Simulation summary

MgZnO2(Pmc21):Mo_Mg 12.5%, 2.6×10²¹ cm⁻³, ordered alloy, periodic array of neutral dopants, at the undoped r2SCAN lattice, site symmetry 1, no spin-orbit coupling
functional: TASK on r2SCAN geometries
remark: not checked against measurements; the host is distorted throughout the cell; another form is close in energy, and other methods may prefer it
centroid of the second-lowest majority-spin Mo d band in the conduction band, measured from the valence band maximum: 5.12 eV
lower band edge of the next-to-lowest majority-spin Mo d level inside the conduction band, above EV: 4.61 eV
top of the next-to-lowest majority-spin-channel Mo d band inside the conduction band, referenced to the VBM: 6.60 eV
occupation of the second-lowest Mo-d state within the conduction band (majority-spin channel): 0.0 %
Mo character of the second-lowest majority-spin Mo d resonance in the conduction band: 55 %